monoclinic CoPdPtNi (#6) was studied in EAM (force field), where its GH equals 59.83 GPa, its Hill-averaged Young's modulus equals 163.8 GPa, its highest Γ-point phonon frequency of the simulation cell equals 259.0 cm^-1, its E_mix (ref. CoPt2Ni and CoPd2Ni, both Cmmm) equals 13.41 meV per atom, its Poisson's ratio νH in the Hill approximation equals 0.369 and its longitudinal sound velocity vl (polycrystalline) equals 4.615 km s⁻¹. Within PBE+D3(BJ), monoclinic HfSnS2Se2 (#10) is found to have a GH of 19.71 GPa, a Hill-averaged Young's modulus of 49.90 GPa and a Poisson's ratio νH in the Hill approximation of 0.266. Within MACE-MPA-0 (machine-learned potential), cubic Si8Ge7C (#216) is found to have a GH of 36.48 GPa, a Hill-averaged Young's modulus of 92.78 GPa, a stiffness matrix element C11 of 100.7 GPa, a stiffness matrix element C12 of 51.28 GPa, a stiffness matrix element C44 of 47.36 GPa and a highest Γ-point phonon frequency of the simulation cell of 396.6 cm^-1. Within bond-order (force field), trigonal ZnCd7Te8 (#156) is found to have a GH of 16.85 GPa, a Hill-averaged Young's modulus of 44.04 GPa, a highest Γ-point phonon frequency of the simulation cell of 217.8 cm^-1, an E_mix (ref. CdTe and ZnTe, both P63mc) of 6.575 meV per atom, a Poisson's ratio νH in the Hill approximation of 0.307 and a longitudinal sound velocity vl (polycrystalline) of 3.214 km s⁻¹. BaSrH3NO6 (P-6) was studied in MACE-MPA-0 (machine-learned potential) (remark: doubtful: the cell is unstable against strain in DFT), where its GH equals 20.47 GPa and its Hill-averaged Young's modulus equals 53.81 GPa. Within SevenNet-0 (machine-learned potential), triclinic LiAg3C2O6 (#1) is found to have a GH of 9.38 GPa, a Hill-averaged Young's modulus of 25.73 GPa, a highest Γ-point phonon frequency of the simulation cell of 1483 cm^-1, a Poisson's ratio νH in the Hill approximation of 0.372, a longitudinal sound velocity vl (polycrystalline) of 3.100 km s⁻¹ and a speed of sound (shear waves, polycrystal) of 1.401 km s⁻¹. Ga3Al3N2P4 (Cm) was studied in LDA (remark: doubtful), where its GH equals 51.76 GPa, its Hill-averaged Young's modulus equals 133.2 GPa, its Poisson's ratio νH in the Hill approximation equals 0.287 and its empirical Vickers hardness estimate equals 7.816 GPa. monoclinic Ga3AlSb2As2 (#6) was studied in PET-OMat-S (machine-learned potential), where its GH equals 33.16 GPa, its Hill-averaged Young's modulus equals 82.16 GPa and its highest Γ-point phonon frequency of the simulation cell equals 335.9 cm^-1. Within PET-MAD-S 1.6+D3(BJ) (machine-learned potential), rhombohedral BiSbSTe2 (#160) is found to have a GH of 17.41 GPa, a Hill-averaged Young's modulus of 44.40 GPa, a stiffness matrix element C11 of 69.33 GPa, a stiffness matrix element C12 of 23.38 GPa, a stiffness matrix element C13 of 22.22 GPa and a stiffness matrix element C33 of 36.49 GPa. Zr2AlSb (Pmn21) was studied in PET-MAD-S 1.6 (machine-learned potential), where its GH equals 60.79 GPa and its Hill-averaged Young's modulus equals 153.4 GPa. Experimentally, Sn (I41/amd) has a shear modulus of 19 GPa (single crystal). Experimentally, Sn (β, I41/amd) has a Young's modulus of 50 GPa. tetragonal Sn (#139) was studied in GFN1-xTB (tight binding), where its GH equals 14.31 GPa, its Hill-averaged Young's modulus equals 39.37 GPa, its stiffness matrix element C11 equals 64.38 GPa, its stiffness matrix element C12 equals 41.26 GPa, its stiffness matrix element C13 equals 44.80 GPa and its stiffness matrix element C33 equals 91.12 GPa. Within PET-OMat-S (machine-learned potential), monoclinic CaBe2AsP (#12) is found to have a GH of 49.48 GPa, a Hill-averaged Young's modulus of 121.3 GPa, a highest Γ-point phonon frequency of the simulation cell of 514.5 cm^-1, an E_mix (ref. CaBe2P2 and CaBe2As2, both P-3m1) of 4.160 meV per atom, a Poisson's ratio νH in the Hill approximation of 0.226 and a longitudinal sound velocity vl (polycrystalline) of 6.597 km s⁻¹.